Simulation summary

atomic H adsorbed on Mo(110) precovered with 1.7 PhEt per nm², 1.75 nm² cell, PhEt: ethylbenzene by optB88-vdW//rev-vdW-DF2 (remark: the same calculation in rev-vdW-DF2 missed its lab check on clean surfaces; the search may have missed a lower arrangement of the layer) => formation energy E_f with respect to gaseous H2 -0.67 eV
AlRu (Pm-3m, #221), free-standing (110) slab, 1.05 nm thick,, 5 monolayers by RPBE on rescaled r2SCAN geometries (remark: functionals differ widely on its moments) => largest local magnetic moment on any atom 0.00 μ_B
bare TiN(100), MoO2Cl2 adsorbed on a full inhibitor layer of benzenethiol (bound by PhSH → C6H5S* + ½ H2; 2.8 per nm²), less one molecule per cell,, 1.78 nm² cell by transition-state theory on optB88-vdW//r2SCAN+rVV10 (remark: not checked against measurements; its electronic state is in doubt; with estimated vibrations) => Arrhenius E_des for intact molecular desorption at 400 °C 3.65 eV, log10(k_des/s⁻¹) for molecular desorption at 250 °C -16.0, log10(k_des/s⁻¹) for molecular desorption at 400 °C -8.2, log10(k_des/s⁻¹) for molecular desorption at 550 °C -3.2
bare (0001)-oriented ruthenium surface, C atom (bonded to H and 2 C, and to Ru of the surface; one of 3 alike) of intact adsorbed benzene, adsorbate coverage of 0.99 per nm² by r2SCAN on r2SCAN+rVV10 geometries => ground-state q_Bader(C) -0.15 e, Bader charge of C with the core hole (hole charge included) -1.23 e, ΔN_Bader of the adsorbate (core-hole state minus ground state, overestimates charge transfer) 0.85
Ni(CO)4 on unpassivated NiAl(110), coverage 1.08 per nm², reacted: split into NiC3O3 (on Al and Ni) and CO (on Ni), 1 Ni-C bond opened by r2SCAN+rVV10 (remark: this method missed its lab check; other products may be lower) => energy change on reactive adsorption of the gas-phase molecule (negative if exothermic) -2.48 eV
indium zinc oxide (amorphous, 1 In per 1 Zn), H atom (of a hydroxyl; nearest O at 0.979 and 2.26 Å; its O has In at 2.27 Å (which has 6 O), In at 2.31 Å (5 O), In at 2.41 Å (5 O)) at interstitial H (charge -1; as a hydroxyl; nearest metals In at 2.6 Å, In at 2.7 Å, In at 2.7 Å, Zn at 2.9 Å and Zn at 3.1 Å) by HSE06 on r2SCAN geometries (remark: such values missed their lab check, which had only other elements; a learned potential made the glass; metals trap two of the electrons, and in HSE06 such forms are almost never as stable as charge +1; includes a lasting rearrangement of the glass) => C_Q (e²qQ/h) of ²H 0.264 MHz, electric-field-gradient (EFG) asymmetry η 0.05
interstitial hydrogen in amorphous indium gallium oxide (In:Ga = 1:1), 180-atom supercell, sample 5, EF at the CBM, referenced to ½H2 by r2SCAN (remark: a learned potential made the glass; not checked against measurements; the trap may ionise in a larger cell; includes a lasting rearrangement of the glass) => most-stable-site formation energy (charge -1, OH plus two adjacent trapped electrons) 0.41 eV
polar o-Hf0.5Zr0.5O2 co-doped on the cation sublattice with Gd (12.5%) and Ta (12.5%), no applied stress, Hf12Zr12Gd4Ta4O64 quasirandom supercell (one configuration), homogeneous reversal via polar-spacer layer interchange by r2SCAN+rVV10 (remark: not checked against measurements) => reaction energy of polarization switching, E_final − E_initial, without dopant rearrangement -10.8 meV per formula unit, half the switched polarization along c 52.4 μC/cm2